First-principles data

Compound & System & Theory & Remark & Zinc 2p core-level binding energy minus its mean value in the film without defects [eV] \\
\hline
amorphous Ga-Zn oxide (Ga:Zn = 1:1) & Zn atom (neighbours O at 1.92, 2.03 and 2.07 Å; H at 1.60 Å; nearest metal Zn at 2.56 Å; 1.6 Å from the defect) at interstitial H (charge -1; as H on metal; nearest metals Zn at 1.6 Å, Zn at 1.8 Å, Ga at 2.9 Å, Zn at 3.2 Å and Zn at 3.3 Å) & LAK ΔSCF on r2SCAN geometries & not checked against measurements; a learned potential made the glass; usually not the lowest form at this charge; without the cell's charged background, about 0.2 eV higher per unit of positive charge & 0.01 \\
a-In-Zn-O (cation ratio In:Zn = 1:3) & Zn atom (neighbours O at 1.88, 1.93 and 1.94 Å; nearest metal Zn at 3.01 Å; 2.13 Å from the defect) at an O vacancy (charge +2; the missing O was bonded to 4 Zn; nearest metals Zn at 1.8 Å, Zn at 1.9 Å, Zn at 2.0 Å, Zn at 2.1 Å and Zn at 3.0 Å) & LAK ΔSCF on r2SCAN geometries & not checked against measurements; a learned potential made the glass; without the cell's charged background, about 0.2 eV higher per unit of positive charge & 0.89 \\
a-Ga-Zn-O (cation ratio Ga:Zn = 1:5) & Zn atom (with a share of the trapped electrons; neighbours O at 1.95, 2.10 and 2.12 Å; nearest metal Zn at 2.51 Å; 2.79 Å from the defect) at interstitial H (charge -1; as a hydroxyl; nearest metals Zn at 2.4 Å, Zn at 2.4 Å, Zn at 2.5 Å, Ga at 2.6 Å and Zn at 2.8 Å) & LAK ΔSCF on r2SCAN geometries & not checked against measurements; a learned potential made the glass; metals trap two of the electrons, and in HSE06 such forms are almost never as stable as charge +1; without the cell's charged background, about 0.2 eV higher per unit of positive charge & -0.01 \\
a-In-Zn-O (cation ratio In:Zn = 1:5) & Zn atom (with a share of the trapped electrons; neighbours O at 1.95 and 1.97 Å; nearest metal Zn at 2.36 Å; 2.09 Å from the defect) at an O vacancy (charge 0; the missing O was bonded to 1 In and 3 Zn; nearest metals Zn at 1.6 Å, Zn at 2.1 Å, Zn at 2.3 Å, In at 2.6 Å and Zn at 3.3 Å) & LAK ΔSCF on r2SCAN geometries & not checked against measurements; a learned potential made the glass & 0.52 \\
a-In-Zn-O (cation ratio In:Zn = 1:2) & Zn atom (neighbours O at 1.92, 1.94, 2.01 and 2.11 Å; nearest metal Zn at 2.67 Å; 2.46 Å from the defect) at an O vacancy (charge +2; the missing O was bonded to 5 Zn; nearest metals Zn at 2.0 Å, Zn at 2.1 Å, Zn at 2.1 Å, Zn at 2.5 Å and Zn at 2.5 Å) & HSE06 ΔSCF on r2SCAN geometries & not checked against measurements; a learned potential made the glass; includes a lasting rearrangement of the glass; without the cell's charged background, about 0.2 eV higher per unit of positive charge & -0.20 \\
a-Ga-Zn-O (cation ratio Ga:Zn = 1:2) & Zn atom (with a share of the trapped electrons; neighbours O at 1.86 and 1.99 Å; nearest metal Ga at 2.37 Å; 1.39 Å from the defect) at an O vacancy (charge 0; the missing O was bonded to 1 Ga and 3 Zn; nearest metals Zn at 1.4 Å, Ga at 1.7 Å, Zn at 2.5 Å, Zn at 2.7 Å and Zn at 2.8 Å) & LAK ΔSCF on r2SCAN geometries & not checked against measurements; a learned potential made the glass & 0.12 \\